{"compound": "MgPb2S2Se", "space_group": "P3m1", "method": "LDA", "formation energy [eV per atom]": -0.66}
{"compound": "Sc₂In₃Al₃N₈", "space_group": "Cmm2", "method": "LDA", "electron effective mass [electron masses]": 0.28}